DFT results

r2SCAN+rVV10 run on LaNdMn₂As₂Te₂ (Pmm2) finished: mass density = 6.15 g cm⁻³, E_hull (compound itself excluded from the hull) = 11 meV/atom
r2SCAN+U+rVV10 run on rhombohedral FeF₃ (R-3c) finished: largest atom-resolved magnetic moment = 4.08 μ_B, μ_0M_s = 0.00 T, E(lowest non-FM order) − E(FM) = -126.8 meV per magnetic atom [measured: ordered moment = 4.45 μB (rhombohedral, for Fe, neutron diffraction), saturation magnetisation = 0.004 T (300 K, weak net moment of antiferromagnet)]
r2SCAN run on Mo₂MnRu₃Al₂ (Pn-3m) finished: E_f = -0.31 eV per atom
r2SCAN+rVV10 run on Y2RuO5(O2) (P-1) finished: magnetic moment per atom = 0.00 μB/atom